| compound | symmetry | case | theory | remark | result |
|---|---|---|---|---|---|
| pyrite-type PtBi2 | Pa-3 | - | PBEsol with spin–orbit coupling | - | phonon energy at which the cumulative resistivity at 77 K reaches 50% of its total 7.7 meV |
| Mg₂CdTeSe₂ | Cmc2₁ | at 300 K | r2SCAN+rVV10 | - | a-axis lattice thermal conductivity of a single 100 nm grain 1.9 W/m-K; b-axis κph within one 100 nm crystallite 2.2 W/m-K; intragrain lattice thermal conductivity along c for a grain size of 100 nm 2.9 W/m-K |
| Ca₄HoO(BO₃)₃ | Cm | - | r2SCAN meta-GGA | 4f levels left out | hull distance 5 meV atom⁻¹; ρ_calc 3.88 g cm⁻³ |
| PdSe | P4₂/m | - | r2SCAN with spin–orbit coupling | The undoped crystal's own electrons and holes change the coefficient by 10 μV/K or more up to 10²⁰ per cm³ at 300 K, up to 10²¹ at 600 K and up to 10²¹ at 900 K, and the second set's often at heavier doping and lower temperature too. Those values, of which some even have their sign reversed, hang on the overlap, and on giving electrons and holes the same relaxation time. r2SCAN can close a real gap. HSE06 gives these bands a gap of 0.29 eV | Sa (undoped, 300 K) -2 uV/K; Sa (undoped, 600 K) -28 uV/K; Sa (undoped, 900 K) -54 uV/K; intrinsic Scc(300 K) 31 uV/K; intrinsic Scc(600 K) 32 uV/K; intrinsic Scc(900 K) -1 uV/K |
| güggenite (Cu₂MgO₃) | - | - | PBEsol+U | - | electronic part of the relative permittivity (εel) 7.45; ε0 − ε∞ 6.64; refractive index 2.73; refractive index anisotropy (Δn) 1.143; below-bandgap Fresnel reflectance 0.215; electronic polarizability 9.66 Å³ per formula unit |
| LaYCu₂O₂S₂ | P4mm | - | r2SCAN meta-GGA | without LO-TO splitting | highest phonon wavenumber at q = 0 (without LO–TO splitting) 504 cm-1 |
| BaSrCaMgSi₂O₈ | P3m1 | holes | HSE06 with spin–orbit coupling | - | highest power factor normalised by the relaxation time at room temperature 23 ×10¹⁰ W/(m K² s); highest power factor normalised by the relaxation time at 600 K 32 ×10¹⁰ W/(m K² s); highest power factor normalised by the relaxation time at 900 K 36 ×10¹⁰ W/(m K² s) |
| Mn₆OF₁₁ | Cm | - | HSE06 hybrid DFT | - | electronic part of the relative permittivity (εel) 2.71; refractive index 1.65; refractive index anisotropy (Δn) 0.210; below-bandgap Fresnel reflectance 0.060; electronic polarizability 19.9 Å³ per formula unit |
| RbFeCl₄ | Pnma | - | r2SCAN+U+rVV10 | has imaginary modes | most negative phonon frequency -24 cm-1; largest phonon frequency in the Brillouin zone 415 cm-1; highest long-wavelength LO phonon frequency ωLO 414 cm-1 |
| Ba₂DyNbO₆ | Fm3̄m | holes | r2SCAN with spin–orbit coupling | - | thermopower S with 1e+18 carriers/cm³ at 900 K 860 uV/K; thermopower S with 1e+19 carriers/cm³ at 900 K 662 uV/K; thermopower S with 1e+20 carriers/cm³ at 900 K 463 uV/K; thermopower S with 1e+21 carriers/cm³ at 900 K 266 uV/K |
| BaCaTe₄ | P4/nbm | holes | r2SCAN with spin–orbit coupling | The undoped crystal's own electrons and holes change the coefficient by 10 μV/K or more up to 10¹⁹ per cm³ at 600 K and up to 10¹⁹ at 900 K, and the second set's often at heavier doping and lower temperature too. Those values, of which some even have their sign reversed, hang on the gap, and on giving electrons and holes the same relaxation time. r2SCAN usually makes a gap too narrow. HSE06 gives these bands a gap of 0.80 eV | thermopower S with 1e+18 carriers/cm³ at 900 K -5 uV/K; thermopower S with 1e+19 carriers/cm³ at 900 K 130 uV/K; thermopower S with 1e+20 carriers/cm³ at 900 K 168 uV/K |
| SrBiO₂(NO₃) | Cm | - | r2SCAN meta-GGA | - | powder SHG coefficient 2.98 pm/V; largest second-harmonic generation d coefficient for all-parallel polarisations 4.48 pm/V; Miller δ 0.207 pm/V |
| RbBF4 | Pnma | holes | HSE06 with spin–orbit coupling | The holes are so heavy that they may hop rather than move in bands, which the calculation assumes | highest power factor normalised by the relaxation time at room temperature 3.5 ×10¹⁰ W/(m K² s); highest power factor normalised by the relaxation time at 600 K 3.7 ×10¹⁰ W/(m K² s); highest power factor normalised by the relaxation time at 900 K 3.3 ×10¹⁰ W/(m K² s) |
| irarsite (IrAsS) | P2₁3 | - | r2SCAN meta-GGA | - | highest thickness-shear piezoelectric coupling K² 0.0 %; thin-film piezo coefficient e31f (max.) 0.10 C m⁻²; maximum thin-film energy harvesting figure of merit 0.06 GPa |
| Ba₅OSe₄ | I4 | - | r2SCAN+rVV10 | - | root-mean-square displacement of Ba along one axis at 0 K 0.043 Å; root-mean-square displacement of O along one axis at 0 K 0.087 Å; root-mean-square displacement of Se along one axis at 0 K 0.046 Å |
| Al(OH)₂Br·2H₂O | C2/c | - | r2SCAN+rVV10 | - | O–H nearest-neighbor distance 0.96 Å; Al–O nearest-neighbor distance 1.85 Å; H–Br nearest-neighbor distance 2.30 Å |
| YGaF₆ | Fm3̄m | electrons | HSE06 with spin–orbit coupling | - | thermopower S with 1e+18 carriers/cm³ at room temperature -427 uV/K; thermopower S with 1e+19 carriers/cm³ at room temperature -234 uV/K; thermopower S with 1e+20 carriers/cm³ at room temperature -80 uV/K |
| wurtz-stannite Li₂CdGeO₄ | - | at 300 K | r2SCAN meta-GGA | - | median heat-carrier speed in the least thermally conductive direction 1.9 km/s; median lifetime of the phonons responsible for heat conduction along the hardest heat-flow direction 25 ps |
| Cu₂BeSiSe₄ | I4̄2m | electrons | HSE06 with spin–orbit coupling | - | highest power factor normalised by the relaxation time at room temperature 6.6 ×10¹⁰ W/(m K² s); highest power factor normalised by the relaxation time at 600 K 26 ×10¹⁰ W/(m K² s); highest power factor normalised by the relaxation time at 900 K 56 ×10¹⁰ W/(m K² s) |
| Ba₂(NO₃)(OH)₃ | P6̄2m | holes | HSE06 with spin–orbit coupling | - | highest power factor normalised by the relaxation time at room temperature 12 ×10¹⁰ W/(m K² s); highest power factor normalised by the relaxation time at 600 K 28 ×10¹⁰ W/(m K² s); highest power factor normalised by the relaxation time at 900 K 35 ×10¹⁰ W/(m K² s) |
| C₂H₂O₄Pb | P2₁2₁2₁ | - | r2SCAN+rVV10 and r2SCAN | - | conduction-band Fröhlich electron–phonon coupling constant 11.9; dimensionless Fröhlich hole–phonon coupling constant 5.91; average longitudinal optical (LO) phonon energy 36 meV |
| Rb₃P₆N₁₁ | P4₁32 | at 300 K | r2SCAN meta-GGA | - | median mean free path of heat carriers 9.6 nm; median speed of heat-carrying phonons 2.5 km/s; median τ of heat-carrying phonons 12 ps |
| 6H-CdI₂ | P3m1 | at 300 K | r2SCAN+rVV10 | - | phonon frequency below which 50% of the heat is carried for a grain size of 100 nm 34 cm-1; phonon frequency below which 90% of the heat is carried for a grain size of 100 nm 69 cm-1 |
| LuBiO₂ | R3̄m | - | r2SCAN with spin–orbit coupling | The undoped crystal's own electrons and holes change the coefficient by 10 μV/K or more up to 10²¹ per cm³ at 300 K, up to 10²¹ at 600 K and up to 10²¹ at 900 K, and the second set's often at heavier doping and lower temperature too. Those values, of which some even have their sign reversed, hang on the overlap, and on giving electrons and holes the same relaxation time. r2SCAN can close a real gap. HSE06 gives these bands no gap | σ/τ at zero doping and T = 300 K 550 ×10¹⁸ per Ω m s; σ/τ at zero doping and T = 600 K 540 ×10¹⁸ per Ω m s; σ/τ at zero doping and T = 900 K 540 ×10¹⁸ per Ω m s |
| Na₃Ni(CO₃)(PO₄) | P2₁/m | - | r2SCAN+U and HSE06 | - | static dielectric constant 6.3 |
| MgAl₁₀O₁₆ | R3m | - | r2SCAN meta-GGA | - | conduction-band Fröhlich electron–phonon coupling constant 1.65; electron polaron binding energy 169 meV; electron-polaron mass m_pol 0.56 mₑ; dimensionless Fröhlich hole–phonon coupling constant 6.01; average longitudinal optical (LO) phonon energy 100 meV |
| SrCa₃Sn₂ | Pmc2₁ | - | r2SCAN with spin–orbit coupling | The undoped crystal's own electrons and holes change the coefficient by 10 μV/K or more up to 10¹⁸ per cm³ at 600 K and up to 10¹⁹ at 900 K, and the second set's often at heavier doping and lower temperature too. Those values, of which some even have their sign reversed, hang on the gap, and on giving electrons and holes the same relaxation time. r2SCAN usually makes a gap too narrow. HSE06 gives these bands a gap of 0.57 eV | carrier concentration n = p in the undoped material at room temperature 9.3e+14 per cm³; carrier concentration n = p in the undoped material at 600 K 3.9e+17 per cm³; carrier concentration n = p in the undoped material at 900 K 4.8e+18 per cm³ |
| AgMn₂GeTe₄ | I4̄2m | - | r2SCAN+rVV10 | - | average Ag vibrational frequency ωav 77 cm-1; average Mn vibrational frequency ωav 154 cm-1; average Ge vibrational frequency ωav 153 cm-1; average Te vibrational frequency ωav 96 cm-1 |
| Mo₂C | Pnnm | - | r2SCAN meta-GGA | - | phonon energy at which the cumulative resistivity at 77 K reaches 50% of its total 19 meV |
| Ca₄Nb₂O₉ | P2₁/c | - | r2SCAN meta-GGA | - | specific heat cv at 298 K 0.602 J g⁻¹ K⁻¹ |
| chalcopyrite CdSiAs₂ | - | - | r2SCAN with spin–orbit coupling | - | carrier concentration n = p in the undoped material at 600 K 2.4e+14 per cm³; carrier concentration n = p in the undoped material at 900 K 2.1e+16 per cm³ |
| LiNbO3-type PbZnO₃ | R3c | electrons | r2SCAN with spin–orbit coupling | The undoped crystal's own electrons and holes change the coefficient by 10 μV/K or more up to 10¹⁸ per cm³ at 300 K, up to 10¹⁹ at 600 K and up to 10¹⁹ at 900 K, and the second set's often at heavier doping and lower temperature too. Those values hang on the gap, and on giving electrons and holes the same relaxation time. r2SCAN usually makes a gap too narrow. HSE06 gives these bands a gap of 1.19 eV | peak thermoelectric power factor per relaxation time at 900 K for a thermopower magnitude of 100 μV/K or more 7.5 ×10¹⁰ W/(m K² s) |